Within r²SCAN, defect complex of Al_Zn and H near the interface of amorphous HfO2 on amorphous InGaZn4O7 (within non-crystalline InGaZn4O7, 2.3 Å from interface no. 1) (remark: one site in one model; shallow levels aren't counted) is found to have a stable charge state q for any E_F in the a-InGaZn4O7 gap of 2 e.
An O atom (neighbours Ga at 1.84 Å (which has 4 O), Zn at 1.88 Å (4 O), Ga at 1.91 Å (5 O); 3.22 Å from the defect) at interstitial H (charge -1; as H on metal; nearest metals Zn at 1.9 Å, In at 1.9 Å, Ga at 2.6 Å, In at 2.8 Å and Zn at 2.8 Å) in amorphous In-Ga-Zn oxide (In:Ga:Zn = 1:3:2) was studied in HSE06 on r²SCAN geometries (remark: such values missed their lab check; a learned potential made the glass; usually not the lowest form at this charge; includes a lasting rearrangement of the glass), where its C_Q (e²qQ/h) of ¹⁷O equals 5.42 MHz and its quadrupolar asymmetry parameter η_Q equals 0.54.
A nitrogen dopant on a germanium site (N_{Ge}) in zinc blende Ge0.5Si0.5 (ordered model, neutral, 1 unpaired electron, N relaxed off the site, 1e20 defects/cm³, 300 K, relaxation-time approximation) was studied in r²SCAN + T-matrix and Boltzmann transport (remark: this method missed its lab check; leaves out scattering by the defect's spin or reorientation; the real, disordered material conducts heat much less well), where its frequency below which phonons carry 50% of the heat equals 1.4 THz and its phonon mean free path ℓ at which the normalised accumulated κ is 50% equals 730 nm.
The reaction HF(g) → F(surface) + 1/2 H2(g) on F-covered GaN(10-10) at a coverage of 2.0 F atoms/nm², starting from the clean surface (0.99 nm² supercell) was studied in RPBE//r²SCAN+rVV10 (remark: not checked against measurements), where its average ΔE of reaction over the coverage range from zero to the present coverage equals 0.16 eV.
Within HSE, an yttrium dopant on a silicon site (Y_{Si}) in 4H-CSi (global-minimum configuration found for each charge state) (remark: the spin is unsure; not checked against measurements) is found to have a ΔE_form at ε_vol = -1.5% (hydrostatic), q = +1, E_F at VBM of 294 meV, a ΔE_form at ε_vol = +1.5% (hydrostatic), q = +1, E_F at VBM of -288 meV, a ΔE_form (-2% biaxial strain, (001) plane, q = +1, E_F at VBM) of 852 meV, a ΔE_form (+2% biaxial strain, (001) plane, q = +1, E_F at VBM) of -698 meV, a formation enthalpy change of the defect in charge state +1 with uniaxial loading along [100] to -1% strain, preferred orientation, Fermi energy at the valence-band edge of 209 meV and a formation enthalpy change of the defect in charge state +1 with uniaxial loading along [100] to +1% strain, preferred orientation, Fermi energy at the valence-band edge of -135 meV.
Intact adsorbed Hf(OMe)4 on amorphous SiO2 with a surface Si-CH3 density of 4.1 nm⁻² (coverage = 0.69/nm2) was studied in r²SCAN on r²SCAN+rVV10 geometries (remark: one small patch, and a learned potential made the glass), where its ΔE_vac (adsorbate-covered minus adsorbate-free surface) equals -0.54 eV.
Tetrakis(dimethylamido)hafnium adsorbed on a full inhibitor layer of butylphosphonic acid (bound by BuPO3H2 → PC4H10O3* + H*; 3.8 per nm²) on bare C54-TiSi2(001) (1.57 nm² cell, gas at 10 Pa) was studied in transition-state theory on rev-vdW-DF2//r²SCAN+rVV10 (remark: not checked against measurements; the slab has a lower form; with estimated vibrations), where its log10 of the equilibrium fractional coverage by the intact molecule at 250 °C, ignoring reactions equals -9.1.
the decomposition of surface-bound CH2CCH to surface-bound CH2CC and hydrogen adatom on Ir(211) was studied in rev-vdW-DF2, where its C-H separation at the saddle point for the dissociating bond equals 1.50 Å, its rigid-slab imaginary frequency at the first-order saddle point, given as a positive number equals 775 cm-1, its q_ads(TS), net Bader charge equals -0.50 e and its ZPE correction to E_a,fwd equals -0.15 eV.